{"compound": "film of Na on SiGe(110)", "method": "r²SCAN with HSE06 band edges", "remark": "this method failed a lab check: a barrier's change between two contacts on one III–V crystal; this method failed a lab check: a barrier's change between two nitrides or other such compounds on Si or Ge", "electron Schottky barrier [eV]": 0.829, "hole Schottky barrier [eV]": 0.206}
{"compound": "hexagonal Ti5Si3(10-10) contact to HfO2(010) [Pbca]", "method": "r²SCAN+rVV10 with HSE06 band edges", "remark": "this method failed a lab check: a barrier's change between two metals on one substrate", "electron Schottky barrier [eV]": 0.943, "hole Schottky barrier [eV]": 5.07}
{"compound": "P-6m2 TaN(11-20) on P21/c BaO2H2(001)", "method": "r²SCAN+rVV10 with HSE06 band edges", "remark": "this method failed a lab check: a barrier's change between two metals on one substrate", "electron Schottky barrier [eV]": 1.04, "hole Schottky barrier [eV]": 5.44}
{"compound": "tetragonal FePt(101) contact to cubic Rb2S(111)", "method": "r²SCAN+rVV10 with HSE06 band edges", "remark": "this method failed a lab check: a barrier's change between two metals on one substrate", "electron Schottky barrier [eV]": 0.244, "hole Schottky barrier [eV]": 2.72}
{"compound": "Gd on Ga2AsSb(001)", "method": "r²SCAN with HSE06 band edges", "remark": "this method failed a lab check: a barrier's change between two contacts on one III–V crystal; this method failed a lab check: a barrier's change between two nitrides or other such compounds on Si or Ge; 4f levels left out", "electron Schottky barrier [eV]": -0.131, "hole Schottky barrier [eV]": 0.543}
{"compound": "rock-salt ErAs(100) contact to cubic CaSe(100)", "method": "r²SCAN+rVV10 with HSE06 band edges", "remark": "this method failed a lab check: a barrier's change between two metals on one substrate; 4f levels left out", "electron Schottky barrier [eV]": 1.05, "hole Schottky barrier [eV]": 1.79}